Compound	Space group	Method	Energy width ΔE of the hyperbolic window [eV]	Mean interband ε″ (800–2500 nm)
orthorhombic Ni2PdGe2	No. 71	r2SCAN meta-GGA	0.00	27
hexagonal Hf6PtSb2	No. 189	r2SCAN meta-GGA	0.00	29
monoclinic SrP5	No. 11	r2SCAN meta-GGA	0.24	3.1
hexagonal Y3PtAgAuIn3	No. 174	r2SCAN meta-GGA	0.15	28